Simulation summary

compound & space group & case & functional & remark & result \\
\hline
isolated Zn atom on free-standing monolayer h-BN with a 55-77 Stone-Wales defect & - & where it lands from above, in a periodic sheet of 72 atoms & r2SCAN+rVV10 & the atom heals the defect & highest filled level relative to the vacuum (on the atom's side) -6.07 eV; lowest empty level relative to the vacuum (on the atom's side) -1.06 eV \\
antipolar Pbca-Hf0.5Zr0.5O2 with 12.5% of the host cations replaced by neodymium and 3.12% of the oxygen sites left vacant to compensate & - & stress-free, one quasi-random Hf14Zr14Nd4O62 cell & DFT-LDA & not checked against measurements & energy relative to the polar Pca21 phase -2.7 meV per formula unit \\
D022 Al3V & I4/mmm & (111) top surface, current along [1-10], single crystal with fully diffuse surfaces, D022 structure & r2SCAN + a Boltzmann size-effect model & not checked against measurements; its bulk resistivity comes from a calculation that missed its lab check & thin-film resistivity at 295 K (5 nm thick) 143 μΩ cm; thin-film resistivity at 295 K (10 nm thick) 97.2 μΩ cm; thin-film resistivity at 295 K (20 nm thick) 70.1 μΩ cm \\
reaction AlH3(N(CH3)3)* → AlH3* + N(CH3)3* on Al/Ni-terminated NiAl(110) precovered with 3.7 (Cp) per nm² & - & 1.64 nm² cell & RPBE//rev-vdW-DF2 & only an estimate, as no saddle converged; the clean surface's cell may differ in width; the clean surface's value is doubtful; the top lies below the separated reactants or products & energy of the transition state less that on the clean surface, both relative to the gas 0.78 eV \\